DFT results

Crystal, Space group, Case, Theory, Result
AgCuIn2Te2Se2, "C2, No. 5", "neutral v_Te center, tellurium-rich environment", r2SCAN+rVV10, ΔE_f 1.81 eV
TaAlC2, "P6_3/mmc, No. 194", -, r²SCAN, shear modulus 69.6 GPa; elastic modulus 191 GPa
BeZn5P4, "Pmmn, No. 59", -, r²SCAN, shear modulus 42 GPa; elastic modulus 108 GPa
Zr4SnC3, "P6_3/mmc, No. 194", -, GGA-PBEsol, cell volume per atom 15.2 Å^3/atom
Ca7Ta16TeO48, "Cm, No. 8", (010) slab, r²SCAN, ionisation energy 5.02 eV
Rb2Sr2Ca5, "P4/nmm, No. 129", -, r2SCAN+rVV10, calculated density 1.77 g/cm3; decomposition energy (negative if stable) 60 meV atom⁻¹; cohesive energy 1.79 eV/atom; density of states at the Fermi level 0.98 per eV per atom
La2CuPd5S8, "Pmmm, No. 47", -, GGA-PBEsol, total magnetic moment per atom 0.00 μ_B/atom
PdAs2, "Pnnm, No. 58", -, r2SCAN+rVV10, total magnetic moment per atom 0.00 μ_B/atom